Co3RhSn4 intermetallic (space group #189), (11-20) slab
functional: r²SCAN
E_surf: 1.41 J/m^2

magnesium zinc oxide MgZnO2 (space group #141)
functional: G0W0 with the Bethe-Salpeter equation (from r²SCAN)
lowest zero-momentum exciton energy E_X (G0W0/BSE): 5.35 eV
computed E_b of the optical-gap exciton: 0.27 eV

NaAuCl4 (space group Cmc21)
functional: r²SCAN
magnetic moment per atom: 0.00 μ_B/atom

RbIn9As8Te2 (space group #160)
functional: r²SCAN+rVV10
formation energy from the elements: -0.38 eV atom⁻¹

hafnium titanium oxide HfTi2O6 (space group #141)
functional: r²SCAN
computed lowest direct bandgap: 2.70 eV

copper vanadium oxide CuVO2 (space group #12), (100) slab, on: cation
functional: r²SCAN+U
E_ads (CO, metal/metalloid ion site): -0.70 eV
E_ads (H2O, metal/metalloid ion site): -0.79 eV
adsorption energy difference (CO minus H2O) at a metal or metalloid cation site: 0.09 eV

LiMg2AlTeSe3 (space group #164)
functional: r²SCAN+rVV10
K_0: 39 GPa

LiTl8YCu6F24 (space group Pm-3)
functional: PBEsol
magnetic moment per atom: 0.15 μ_B/atom

strontium hafnium nitride SrHfN2 (space group #129), neutral N-site vacancy
functional: r²SCAN with the RPA's correction
RPA-corrected nitrogen vacancy formation energy: 3.80 eV

molybdenum gallium silicide Mo3GaSi5 (space group #107), (001) slab, slab: large
functional: RPBE
DFT (RPBE) adsorption energy for C*: 1.83 eV
DFT (RPBE) adsorption energy for O*: -0.13 eV
RPBE adsorption energy difference E_ads(C) − E_ads(O): 1.96 eV

Eu2BiO (space group I4/mcm)
functional: r²SCAN+rVV10
K_0: 46 GPa

PSeBr (space group #14)
functional: r²SCAN+rVV10
K_0: 11 GPa

NaCa3TaO6 (space group R-3c)
functional: HSE06
computed lowest direct bandgap: 5.70 eV

Zr5AgHg2 (space group P42/mcm)
functional: r²SCAN
average volume per atom: 21.1 Å3/atom

cesium copper magnesium telluride CsCuMgTe2 (space group #119)
functional: r²SCAN
shear modulus μ: 14 GPa
Young's modulus: 36 GPa

CuBe2GaSe4 (space group I-4)
functional: r²SCAN
magnetic moment per atom: 0.00 μ_B/atom

Zr2CO (space group #227)
functional: r²SCAN
K_0: 212 GPa

CaLaLuHfO6 (space group Pc)
functional: HSE06
computed lowest direct bandgap: 6.22 eV

Rb4NaSnWO3F9 (space group #160)
functional: r²SCAN
shear modulus μ: 19 GPa
Young's modulus: 46 GPa

SrCa2Ga2Si2 (space group Immm), interstitial N
functional: r²SCAN
total magnetic moment of the cell with one extra N atom relative to the pristine cell: 0.00 μB

Co3Ni2Ir intermetallic (space group #38)
functional: r²SCAN
average volume per atom: 11.4 Å3/atom

inverse spinel Mg2TiO4 (space group #74)
functional: HSE06
average volume per atom: 10.7 Å3/atom

strontium zirconium nitride SrZr3N4 (space group #166)
functional: r²SCAN
K_0: 205 GPa

thallium barium telluride Tl2Ba2Te3 (space group #199)
functional: r²SCAN+rVV10
formation energy from the elements: -1.26 eV atom⁻¹

lithium uranium zirconium nitride Li14UZr6N14 (space group #147), neutral N-site vacancy
functional: r²SCAN
change in total cell magnetization due to one vacancy: 0.75 μB

strontium germanide Sr5Ge2 (space group #15)
functional: r²SCAN
magnetic moment per atom: 0.00 μ_B/atom

CaAu4ZnIn (space group I-4m2), interstitial H
functional: r²SCAN
interstitial hydrogen binding energy: -0.46 eV
V(host + one H atom) − V(host): 8.2 Å^3
total magnetic moment of the cell with one extra H atom relative to the pristine cell: 0.00 μB

CrFe2 intermetallic (space group #164), (01-11) slab
functional: r²SCAN
work function φ: 4.87 eV

niobium molybdenum oxide Nb4MoO13 (space group #25)
functional: r²SCAN
formation energy from the elements: -2.69 eV atom⁻¹

NdTiO3Cl (space group #12)
functional: HSE06 (on a learned potential's structures, which DFT didn't relax again where its forces were small, with any size correction from that potential's own relaxations, and in HSE06's lattice)
HSE06 migration barrier of interstitial H along the lowest-energy path: 0.56 eV

thorium carbide ThC (space group #194), (10-10) slab
functional: r²SCAN
work function φ: 2.63 eV

hafnium gallium antimonide HfGa7Sb8 (space group #216)
functional: r²SCAN+rVV10
formation energy from the elements: -0.10 eV atom⁻¹